Task: estimate the the Bethe-Salpeter equation (on r2SCAN's bands, from G0W0's gap) result for orthorhombic Ba2SrCl6 [Immm] (gap: G0W0).
Answer: calculated E_opt (lowest bright exciton, QP gap from G0W0) 7.52 eV

Task: estimate the the Bethe-Salpeter equation (on r2SCAN's bands, from G0W0's gap) result for tetragonal LiSiBO4 [I-4] (gap: G0W0).
Answer: calculated E_opt (lowest bright exciton, QP gap from G0W0) 9.52 eV

Task: estimate the the Bethe-Salpeter equation (on r2SCAN's bands, from G0W0's gap) result for β-Li3VO4 (gap: G0W0).
Answer: calculated E_opt (lowest bright exciton, QP gap from G0W0) 4.54 eV